Simulation summary

crystal  system  theory  remark  result
Si(100)-(2×1) with coadsorbed OH and H (one pair per dimer, all OH along one edge of the dimer row)  cell's unreacted Si-H bonds (2, held in place) around the step O-H* + MoO2Cl2 → O-MoO2Cl* + HCl, in-plane cell area of 1.2 nm²  PBEsol Born charges  not checked against measurements; rough, from few k-points  combined infrared band strength of their stretches prior to the step, for polarisation normal to the surface 27 km/mol
Ge(100)-(2×1), with one H on each dimer atom  cell's unreacted Ge-H bonds (5, held in place) around the step Ge-H* + MoO2Cl2 → Ge-MoO2Cl* + HCl, 1.3 nm² cell  PBEsol Born charges  not checked against measurements; the product may have lower forms; rough, from few k-points  total IR int. of their str. modes (after step, out-of-plane E-field) 61 km/mol
a-SiO2 terminated by OH at an areal density of 4.1 nm⁻²  cell's unreacted O-H bonds (4, held in place) around the step O-H* + SiCl4 → O-SiCl3* + HCl, in-plane cell area of 1.5 nm²  PBEsol Born charges  not checked against measurements; one small patch, and a learned potential made the glass; the product may have lower forms; rough, from few k-points  total IR int. of their str. modes (after step, out-of-plane E-field) 38 km/mol
β-Si3N4(0001) with 6.0 NH2 and 6.0 NH per nm²  cell's unreacted N-H bonds (11, held in place) around the step N-MoF5* + N2H4 → N-MoF4(NHNH2)* + HF (earlier: MoF6 binds at N-H and loses F as HF; one surface proton had also moved), 1.5 nm² cell  PBEsol Born charges  not checked against measurements; rough, from few k-points  combined infrared band strength of their stretches prior to the step, for polarisation normal to the surface 124 km/mol
(0001) face of 4H-SiC with each surface silicon capped by a single OH group  cell's unreacted O-H bonds (9, held in place) around the step O-H* + SiMe3(NMe2) → O-SiMe3* + HNMe2, in-plane cell area of 1.0 nm²  PBEsol Born charges  not checked against measurements; an idealized termination; the product may have lower forms; rough, from few k-points  total IR int. of their str. modes (after step, out-of-plane E-field) 37 km/mol
OH-terminated α-Al2O3(0001) with 15.3 bridging OH nm⁻²  cell's unreacted O-H bonds (15, held in place) around the step O-H* + Hf(MeCp)2Me(OMe) → O-Hf(MeCp)2(OMe)* + CH4, in-plane cell area of 1.4 nm²  PBEsol Born charges  not checked against measurements; rough, from few k-points  combined infrared band strength of their stretches prior to the step, for polarisation normal to the surface 101 km/mol
diamond(111), with one H on each top C atom  cell's unreacted C-H bonds (11, held in place) around the step C-H* + MoO2Cl2 → C-MoO2Cl* + HCl, 0.9 nm² cell  PBEsol Born charges  not checked against measurements; the product may have lower forms; rough, from few k-points  total IR int. of their str. modes (after step, out-of-plane E-field) 78 km/mol